Calculated properties

the gas-phase reaction Ge(acnac)2 → Ge(acnac) + acnac, acnac: 4-methylamino-3-penten-2-onato by CCSD(T)//PBE0-D3(BJ) (remark: not checked against measurements) → bond strength as the dissociation enthalpy at T = 298 K 305.0 kJ/mol
gas-phase reaction ZnMe(OCH2CF3) → ZnMe + OCH2CF3 by ωB97M-V//PBE0-D3(BJ) (remark: not checked against measurements) → bond strength as the dissociation enthalpy at T = 298 K 387.1 kJ/mol, Gibbs energy change on reaction at 298 K and 1 bar 341 kJ/mol, Gibbs energy change on reaction at 500 K and 1 bar 306 kJ/mol, Gibbs energy change on reaction at 700 K and 1 bar 272 kJ/mol
gas-phase reaction Ge(OMe)4 → Ge(OMe)3 + OMe by ωB97M-V//PBE0-D3(BJ) (remark: not checked against measurements) → bond strength as the dissociation enthalpy at T = 298 K 370.4 kJ/mol, Gibbs energy change on reaction at 298 K and 1 bar 316 kJ/mol, Gibbs energy change on reaction at 500 K and 1 bar 278 kJ/mol, Gibbs energy change on reaction at 700 K and 1 bar 240 kJ/mol
gas-phase reaction GeCl(OH)3 → Ge(OH)3 + Cl by r²SCAN-D4//PBE0-D3(BJ) → bond strength as the dissociation enthalpy at T = 298 K 393.4 kJ/mol
gas-phase reaction InMe2(NHiPr) → InMe2 + NHiPr by ωB97M-V//PBE0-D3(BJ) (remark: not checked against measurements) → bond strength as the dissociation enthalpy at T = 298 K 295.4 kJ/mol, Gibbs energy change on reaction at 298 K and 1 bar 239 kJ/mol, Gibbs energy change on reaction at 500 K and 1 bar 198 kJ/mol, Gibbs energy change on reaction at 700 K and 1 bar 156 kJ/mol
gas-phase reaction SnMe3(OtBu) → SnMe2(OtBu) + Me by ωB97M(2)//PBE0-D3(BJ) → bond strength as the dissociation enthalpy at T = 298 K 292.6 kJ/mol
gas-phase reaction SeH(SH) → SeH + SH by r²SCAN-D4//PBE0-D3(BJ) (remark: not checked against measurements) → bond strength as the dissociation enthalpy at T = 298 K 233.0 kJ/mol
the gas-phase reaction MgCl(SMe) → MgCl + SMe by ωB97M(2)//PBE0-D3(BJ) (remark: not checked against measurements) → bond strength as the dissociation enthalpy at T = 298 K 295.7 kJ/mol
gas-phase reaction Co(CF3)(CO)4 → Co(CF3)(CO)3 + CO by PBE0-D3(BJ) (remark: this method missed its lab check; a ground state's spin is unsure) → bond strength as the dissociation enthalpy at T = 298 K 134.0 kJ/mol, ΔrS(298 K, 1 bar) 177 J/(mol K)
gas-phase reaction ZrCl3(dmp) → ZrCl3 + dmp, dmp: 3-dimethylaminopropyl by ωB97M-V//PBE0-D3(BJ) (remark: not checked against measurements) → bond strength as the dissociation enthalpy at T = 298 K 367.6 kJ/mol, Gibbs energy change on reaction at 298 K and 1 bar 303 kJ/mol, Gibbs energy change on reaction at 500 K and 1 bar 259 kJ/mol, Gibbs energy change on reaction at 700 K and 1 bar 217 kJ/mol
the gas-phase reaction MoCl5I → MoCl5 + I by ωB97M(2)//PBE0-D3(BJ) → bond strength as the dissociation enthalpy at T = 298 K 8.7 kJ/mol
gas-phase reaction Zr(MeCp)Et3 → Zr(MeCp)Et2 + Et by ωB97M-V//PBE0-D3(BJ) (remark: not checked against measurements) → bond strength as the dissociation enthalpy at T = 298 K 262.6 kJ/mol, Gibbs energy change on reaction at 298 K and 1 bar 208 kJ/mol, Gibbs energy change on reaction at 500 K and 1 bar 169 kJ/mol, Gibbs energy change on reaction at 700 K and 1 bar 130 kJ/mol
the gas-phase reaction Hf(nBu)(NMe2)3 → Hf(NMe2)3 + nBu by ωB97M-V//PBE0-D3(BJ) (remark: not checked against measurements) → bond strength as the dissociation enthalpy at T = 298 K 323.4 kJ/mol, Gibbs energy change on reaction at 298 K and 1 bar 264 kJ/mol, Gibbs energy change on reaction at 500 K and 1 bar 222 kJ/mol, Gibbs energy change on reaction at 700 K and 1 bar 180 kJ/mol
gas-phase reaction VO(OiPr)3 → V(OiPr)3 + O by ωB97M-V//PBE0-D3(BJ) (remark: not checked against measurements; the functionals disagree widely) → bond strength as the dissociation enthalpy at T = 298 K 567.6 kJ/mol, Gibbs energy change on reaction at 298 K and 1 bar 509 kJ/mol, Gibbs energy change on reaction at 500 K and 1 bar 471 kJ/mol, Gibbs energy change on reaction at 700 K and 1 bar 433 kJ/mol
gas-phase reaction Ti(OMe)4(AsH3) → Ti(OMe)4 + AsH3 by ωB97M-V//PBE0-D3(BJ) (remark: not checked against measurements; a ligand is only loosely held) → bond strength as the dissociation enthalpy at T = 298 K 11.0 kJ/mol, Gibbs energy change on reaction at 298 K and 1 bar -23 kJ/mol, Gibbs energy change on reaction at 500 K and 1 bar -49 kJ/mol, Gibbs energy change on reaction at 700 K and 1 bar -75 kJ/mol
gas-phase reaction Cu(dmamp) → Cu + dmamp, dmamp: 1-dimethylamino-2-methyl-2-propoxo by r²SCAN-D4//PBE0-D3(BJ) (remark: not checked against measurements) → bond strength as the dissociation enthalpy at T = 298 K 279.7 kJ/mol